Computed values

r2SCAN meta-GGA predicts that interstitial N paired with Zn substituting for Cu in cubic Cu [Fm$\bar{3}$m] (108-site supercell, 3.16 Å apart, sharing 3 host neighbours, N beside 6 Cu) (remark: not checked against measurements) has a binding energy (positive for attraction) of 0.004 eV.